Q: What does r²SCAN give for B replacing Si at the coincidence-lattice interface between Si-terminated CoSi2(111) and N-terminated TaN(0001) in the WC structure (optimal segregation site, A = 0.86 nm² per solute, coincidence lattice of 7:12 surface meshes, azimuthal rotation 10.9°, TaN strained by -2.2% and -2.2%) (remark: an idealized interface, with no sites tried inside the TaN; a lower structure may exist; the clean interface may be only metastable)?
A: The shortest B-N distance from the solute is 1.43 Å, the QTAIM charge of the B solute is 0.63 e and the V_Vor(B solute) is 9.6 Å³.

Q: What does r²SCAN give for interstitial B at the coincidence interface of Si-terminated CoSi2(111) with β-Si3N4(0001) (optimal segregation site, A = 0.49 nm² per solute, coincidence lattice of 4:1 surface meshes, azimuthal rotation 0°, Si3N4 strained by -1.2% and -1.2%) (remark: an idealized interface, with no sites tried inside the Si3N4)?
A: The shortest B-N distance from the solute is 1.40 Å, the shortest B-Co distance from the solute is 1.82 Å and the V_Vor(B solute) is 10.7 Å³.